Within r²SCAN on HSE06 geometries, a defect pair of a silicon-on-carbon antisite defect and the oxygen interstitial in 4H-SiC (4H polytype, charge -1, spin 1/2, on the hexagonal site of C, about Cs symmetry, nucleus: Si with 4 C at 1.88 to 1.89 Å, 4.89 Å from the atom with the most spin) (remark: this charge is never the stable one; the isotropic part lacks core polarization) is found to have an isotropic ²⁹Si hyperfine parameter A_iso of -28.5 MHz and an anisotropic ²⁹Si hyperfine constant b (A∥ = a + 2b) of -2.38 MHz.